First-principles data

compound  space group  case  functional  remark  result
Ru(CH3C(CH)C(CH2)CH3)(CO)3/Ru(0001) adsorption system  -  -  rev-vdW-DF2  -  longest intra-adsorbate C-O bond length 1.24 Å
gaseous InMe(NCO)⁻  -  singlet, anion of: (isocyanato)(methyl)indium  ωB97X-D3(BJ)  -  Hirshfeld partial charge on indium 0.03 e; Hirshfeld fragment charge of the CH3 ligand -0.39 e; Hirshfeld charge on the isocyanato ligand -0.64 e
amorphous Si3N4 with 4.3 NH2 and 4.3 NH per nm²  -  reaction Mo(CO)6 → MoC6O6(NH2)* (in which the surface's Si-N bond parts, with what it took from the surface in brackets) at a full inhibitor layer of methanesulfonic acid (bound by MeSO3H + NH2* → CH3SO3* + NH3; 3.4 per nm²), less one molecule per cell,, 1.16 nm² cell  ωB97M-V//r²SCAN+rVV10  not checked against measurements; its edge-sharing tetrahedra may be unusually reactive; one patch of a glass that a learned potential made; the slab has a lower form  ETS − E(separated reactants) 1.48 eV; activation energy from the adsorbed state 2.23 eV; ΔETS, inhibited minus uninhibited surface, each at its best site 0.31 eV; reaction energy before product desorption, relative to the separated reactants 0.38 eV
BPSG (Si28B6P4O75 model, Si:B:P = 14:3:2)  -  reaction B-O + HCl → B-Cl + H-O of one molecule with one B-O bond, at a representative 1.36 Å B–O bond, attacked B coordinated by 3 O, leaving O by 1 B and 1 Si, B–O–Si angle 137°  PBE0-D3(BJ) on r²SCAN+rVV10 geometries  the same calculation in r2SCAN+rVV10 missed its lab check on reaction energies; the glass is a bond-switching model; the attacked bond doesn't fully break  energy change on reaction, starting from the free gas and the gas-free glass (negative when favoured) 0.34 eV
H-terminated Si(111) with one H per top-layer Si atom  -  etch step (*Si)SiH3 + H2O(g) → *SiH + SiH3(OH)(g) (H2O breaking the last Si-Si back bond), 1.15 nm² surface cell  rev-vdW-DF2//r²SCAN+rVV10  r2SCAN+rVV10 missed its lab check on barriers  activation barrier relative to the adsorbed state 1.36 eV; transition-state energy vs. reactants at infinite separation 1.24 eV; Ea,rev (from the adsorbed products) 1.84 eV; overall activation barrier including product desorption (maximum energy increase from any state to a subsequent one) 1.36 eV
the gas-phase dissociative ionization e⁻ + AgCl(PMe3) → Ag(PMe3)⁺ + Cl + 2 e⁻  -  -  B2GP-PLYP-D3(BJ)//ωB97X-D3(BJ)  not checked against measurements  reaction threshold energy from thermochemistry at 0 K 9.63 eV
H3O⁺-mediated In–O bond hydrolysis in In(OH)2(H2O)–OIn(OH)2(H2O) (In2O3 cluster model) in aqueous solution  -  with 3 extra water molecules treated explicitly, 1 mol L⁻¹ etchant, via hydrolysis  LC-ωPBE-D3(BJ)/SMD//B3LYP-D4  this method missed its lab check; the metal has fewer neighbors than in many solids, so may react far more easily than its film; the metal may hold too few waters; ωB97M-V's barriers on metals are below measured ones; forms with a further bridge, which can be much lower, were left out  effective activation Gibbs energy at 25 °C (maximum rise above the lowest preceding minimum, reactants included) 48.6 kJ mol⁻¹; log10 k (Eyring, per bond, k in s⁻¹, 25 °C, 1 M etchant) 4.3
beta-Ga2O3  C2/m  Pd on Ga's site, in its lowest form at each charge  DFT-HSE06  the supercell may bias an open shell's anisotropy; not checked against measurements  lowest eigenvalue of the elastic dipole tensor in charge state -1, with the Fermi level at the VBM (positive for lattice expansion) 8.7 eV; elastic dipole tensor, middle principal component, q = -1, EF at VBM, positive if the defect expands the lattice 10.3 eV; largest principal value of the elastic dipole tensor in charge state -1 with the Fermi level at the VBM (positive for lattice expansion) 11.7 eV
the reaction tmeda* → CH3N(CH3)CH2CHN(CH3)CH3* + H* on Co(0001)  -  tmeda: tetramethylethylenediamine  optB88-vdW//rev-vdW-DF2  the same calculation in rev-vdW-DF2 missed its lab check  activation energy (Ea) relative to the adsorbed reactant state 0.72 eV; energy of the activated complex relative to the reactant in the gas phase -0.86 eV
unsupported (001) nanosheet comprising 6 cationic layers of orthorhombic Pca21-ZrO2  -  polar axis: c, cell: 1x2 (53 Å²), adsorbates: OH⁻ (positive face) and H⁺ (negative face), pairs per cell: 1  PBEsol on r²SCAN+rVV10 geometries  not checked against measurements; includes the effect of the field from its faces' net charge  surface excess energy per unit area relative to the parent crystal and gaseous H2O at 0 K, averaged over both sides 1.356 J/m^2; relative energy ΔE taking the bulk m-phase (P21/c) and isolated H2O at 0 K as zero 428.8 meV per cation
amorphous Ga-Zn oxide (Ga:Zn = 2:1)  -  Ga atom (bonded to 4 O; 3.34 Å from the defect) at an O vacancy (charge +2; the missing O was bonded to 3 Ga; nearest metals Ga at 2.4 Å, Ga at 2.5 Å, Ga at 2.6 Å, Ga at 2.8 Å and Zn at 3.0 Å)  HSE06 on r²SCAN geometries  such values missed their lab check; a learned potential made the glass; includes a lasting rearrangement of the glass  nuclear quadrupole coupling constant C_Q of ⁷¹Ga 18.4 MHz
reaction Al(EtCp)(CH3)2* → Al(CH3)2* + (EtCp)* on Al-terminated RuAl(100)  -  -  harmonic transition-state theory on rev-vdW-DF2  this method missed its lab check on barriers  log10 of the forward rate constant in s⁻¹ at 200 °C 7.7; log10 of the forward rate constant in s⁻¹ at 300 °C 8.5; log10 of the forward rate constant in s⁻¹ at 400 °C 9.0; log10 of the reverse rate constant in s⁻¹ at 300 °C, per site at unit coverages 9.0; base-10 logarithm of the reactive sticking coefficient at 300 °C 0.0